Simulation summary

rev-vdW-DF2 gives the band of the Si-O stretch of OH bonded to Si (one mode per cell) at the reacting site after the step O-H* + HfCl4 → O-HfCl3* + HCl on TMS-functionalized SiO$_{2}$(101) (α-cristobalite, 2.4 OTMS and 2.4 OH per nm²) (computational cell 1.6 nm² in area) (remark: not checked against measurements; one of several forms of this termination; the product may have lower forms) an IR band intensity per simulation cell (electric field along the surface normal) of 14 km/mol.